First-principles data

formula & space group & case & method & remark & result & measured \\
\hline
Mo4B (molybdenum boride) & No. 127 & - & r2SCAN meta-GGA & - & net spin moment 0.0 μB/atom & - \\
Sr4O3 (strontium oxide) & No. 194 & - & r2SCAN meta-GGA & - & mass density 4.45 g/cm³; decomposition energy (negative if stable) 158 meV/atom; cohesion energy 4.64 eV per atom; Fermi-level density of states 0.28 per eV per atom & - \\
Cu2AgPO4 & No. 2 & - & r2SCAN+rVV10 & - & mass density 5.86 g/cm³; decomposition energy (negative if stable) 45 meV/atom; cohesion energy 4.64 eV per atom; Fermi-level density of states 0.11 per eV per atom & - \\
Cu2AgAsO4 & No. 9 & - & r2SCAN+rVV10 & - & calculated direct band gap 1.22 eV & - \\
Sc2WN4 (scandium tungsten nitride) & No. 62 & - & r2SCAN meta-GGA & - & E_f -1.5 eV per atom & - \\
BaSbF5 & Pbcm & - & r2SCAN+rVV10 & - & incompressibility 32 GPa & - \\
InTbSiO5 & No. 74 & - & r2SCAN meta-GGA & 4f moments left out & net spin moment 0.0 μB/atom & - \\
CaC2 (calcium carbide) & No. 3 & - & r2SCAN meta-GGA & - & E_f -0.1 eV per atom & CaC2 (I4/mmm): formation enthalpy -0.217 eV/atom (298 K) \\
VLuO3 perovskite & - & - & a test of r2SCAN+U's magnetic order (no splitting calculated) & not an altermagnet & average altermagnetic spin splitting (HSE06) 0.000 eV & - \\
SnNbSe4 (tin niobium selenide) & No. 10 & - & r2SCAN+rVV10 & - & E_f -0.7 eV per atom & - \\
antiperovskite NiFe3N & - & - & r2SCAN meta-GGA & - & G 58 GPa; Young's modulus E 158 GPa & - \\
Y2MoO6 (yttrium molybdenum oxide) & No. 13 & non-spin-polarized & r2SCAN meta-GGA & - & E_f -3.2 eV per atom & - \\
Y2Mn3Ge (yttrium manganese germanide) & No. 166 & - & r2SCAN meta-GGA & - & net spin moment 0.0 μB/atom & - \\
Be3B2C & No. 62 & - & r2SCAN meta-GGA & - & mean atomic volume 8 Å3/atom & - \\
Sb4As2Te3 & No. 164 & - & r2SCAN+D4 & - & E_f 0.0 eV per atom & - \\
CoTi2Te5 & P-3m1 & - & r2SCAN+rVV10 & - & mass density 6.66 g/cm³; decomposition energy (negative if stable) 53 meV/atom; cohesion energy 4.02 eV per atom; Fermi-level density of states 0.52 per eV per atom & - \\